First-principles data

Task: estimate the vdW-DF3-opt1 result for Cd₄Hg₂SeTe₅ (space group #8) (remark: doubtful: it includes the strain energy of another functional's geometry).
Answer: E_form -0.3 eV per atom